First-principles data

[ωB97M-V//ωB97X-D3(BJ)] anion fragmentation (IrO2(OH)2⁻ → IrO2(OH) + OH⁻, gas phase) (remark: not checked against measurements; unsure, as CCSD(T) disagrees): ΔE of dissociation at 0 K = 2.89 eV
[rev-vdW-DF2//r2SCAN+rVV10] m-ZrO2(-111) hydroxylated with 4.5 bridging OH nm⁻², reaction Ru(tmm)(CO)3 → Ru(tmm)(CO)2* + CO (Ru(tmm)(CO)3 = tricarbonyl(trimethylenemethane)ruthenium) at a full inhibitor layer of butylphosphonic acid (bound by BuPO3H2 + OH* → PC4H10O3* + H2O; 4.5 per nm²), less one molecule per cell,, in-plane cell area 1.33 nm² (remark: not checked against measurements; a surface atom is drawn up, over an unknown barrier; from a constrained structure, not a true saddle; the reference layer relaxed to a lower form): transition-state energy relative to the separated reactants = 5.98 eV, E_a from the adsorbed state = 6.45 eV, TS energy on the inhibited surface relative to that on the uninhibited surface, each at its best site = 5.06 eV
[CCSD(T)//ωB97X-D3(BJ)] the gas-phase dissociative ionization e⁻ + HN3 → N2 + NH⁺ + 2 e⁻, parent molecule: hydrazoic acid (remark: a ground state's spin is unsure; spin-contaminated): 0 K thermochemical limit for the reaction = 14.03 eV
[r2SCAN+rVV10] polar orthorhombic (Pca21) Hf0.5Zr0.5O2 with Ti on 6.25% of the cation sites, stress-free, one quasi-random Hf15Zr15Ti2O64 cell, uniform polarization reversal with the polar and spacer layers swapping roles: mean anion displacement between the two polarization states, relative to the cations = 0.565 Å, Z* of an anion averaged over its travel = -1.96 e
[r2SCAN] Si-terminated fluorite NiSi2(111) / 4 atomic planes of bcc Ta(110) / Si-terminated fluorite NiSi2(111) junction, bottom layer first, near-coincidence cell with 5, 8 and 5 surface unit cells, strain no more than 1.2%, twist angles between neighbouring crystals' close-packed directions θ_1 = 25°, θ_2 = 25°, parallel lead orientations (no twin) (remark: an idealized interface): interlayer spacing (between the lower NiSi2 and the Ta) = 2.08 Å, shortest Si-Ta nearest-neighbor distance between the bottom NiSi2 and the Ta film = 2.47 Å, shortest Ni-Ta nearest-neighbor distance between the bottom NiSi2 and the Ta film = 2.97 Å
[rev-vdW-DF2] interstitial hydrogen just below the copper (110) surface, H in its lowest-energy position at 2.15–4.3 Å depth, 1.8 atoms nm⁻²: lowest of the three vibrational frequencies of H (host atoms fixed) = 692 cm⁻¹, intermediate frequency among the three frozen-host vibrational modes of the hydrogen atom = 697 cm⁻¹, highest of the three vibrational frequencies of H (host atoms fixed) = 720 cm⁻¹
[ωB97M-V//PBE0-D3(BJ)] the gas-phase reaction Hf(vinyl)Cl3 → HfHCl3 + C2H2 (remark: not checked against measurements; the saddle lies below the separated products): single-step enthalpy barrier at 298 K = 169.8 kJ mol⁻¹, one-step activation free energy at 298 K and 1 bar = 173 kJ mol⁻¹, one-step activation free energy at 500 K and 1 bar = 174 kJ mol⁻¹, one-step activation free energy at 700 K and 1 bar = 174 kJ mol⁻¹
[optB88-vdW//rev-vdW-DF2] EtCp adlayer on Al/Co-terminated CoAl(110), slab cell with a surface area of 1.6 nm² (remark: not checked against measurements): average formation energy per adsorbate with respect to CH4 and H2 gases, 0.6 adsorbates/nm² = 5.66 eV, average formation energy per adsorbate with respect to CH4 and H2 gases, 1.3 adsorbates/nm² = 5.67 eV, average formation energy per adsorbate with respect to CH4 and H2 gases, 1.9 adsorbates/nm² = 5.67 eV, average formation energy per adsorbate with respect to CH4 and H2 gases, 2.5 adsorbates/nm² = 5.74 eV, average formation energy per adsorbate with respect to CH4 and H2 gases, 4.4 adsorbates/nm² = 6.27 eV
[harmonic transition-state theory on rev-vdW-DF2] decomposition of surface-bound MoO2F2 to surface-bound MoO2F and F on Mo(110) with 23.2 coadsorbed B atoms per nm², slab cell with a surface area of 1.12 nm² (remark: this method missed its lab check on clean surfaces' barriers; may be too fast, as any rise to the separated fragments isn't counted): log10 k_fwd (s⁻¹) at 200 °C = 9.3, log10 k_fwd (s⁻¹) at 300 °C = 9.8, log10 k_fwd (s⁻¹) at 400 °C = 10.1, log10 γ at 300 °C, γ = reaction probability per gas-surface collision = -3.3
[rev-vdW-DF2] single Pt-for-Mo substitution 4.6 Å deep in the Mo/Si-terminated (110) slab of tetragonal MoSi2: Pt height above the topmost atoms of the clean surface = -4.53 Å, Δr(Pt) relative to the lattice site = 0.03 Å, minimum Pt–Si interatomic distance = 2.66 Å, minimum Pt–Mo interatomic distance = 3.17 Å, net Bader charge of Pt = -1.10 e, largest atomic displacement in the host lattice = 0.13 Å
[r2SCAN-D4//ωB97X-D3(BJ)] exchange reaction WF6(g) + Si2H6(g) → WHF5(g) + SiH3SiH2F(g) (remark: not checked against measurements): reaction enthalpy ΔH_r (298 K) = 70.0 kJ mol⁻¹
[r2SCAN] amorphous phase of In-Ga-Zn-O with 3:1:1 cation stoichiometry, In atom (neighbours O at 2.09, 2.14, 2.16, 2.19 and 2.25 Å; nearest metal In at 3.24 Å; 4.52 Å from the defect) at an O vacancy (charge +1; the missing O was bonded to 1 In and 3 Zn; nearest metals In at 2.1 Å, Zn at 2.2 Å, Zn at 2.5 Å, Zn at 2.7 Å and Zn at 3.3 Å) (remark: a learned potential made the glass; it may ionize in a larger cell; this form is never the stable one in HSE06): N_s↑ − N_s↓ in the atom's PAW sphere = 0.006 electrons, p-projected spin density integrated over the atomic PAW sphere = 0.000 electrons, d contribution to the atomic spin moment inside the PAW sphere = 0.000 electrons
[rev-vdW-DF2] atomic I on Rh(111): shortest I–Rh bond length between adsorbate and surface = 2.66 Å
[transition-state theory on ωB97M-V//r2SCAN+rVV10 with a CCSD(T) cluster correction] 2×1-reconstructed Ge(100) with each dimer atom terminated by one H, reaction Ge-H* + AlMe3 → Ge-AlMe2* + CH4 (ligand exchange on a hydrogen-ended surface), in-plane supercell area 1.28 nm² (remark: not checked against measurements): log10(k/s⁻¹) from the adsorbed state at 300 °C = 3.5, log10(k/s⁻¹) from the adsorbed state at 400 °C = 5.0
[rev-vdW-DF2] Al4Zr5 [#193]: average volume per atom = 20 Å3/atom
[B2GP-PLYP-D3(BJ)//ωB97X-D3(BJ)] the gas-phase dissociation AlH(OH2) → AlH + H2O (remark: not checked against measurements; a structure keeps a stray imaginary mode): BDE at 0 K = 0.35 eV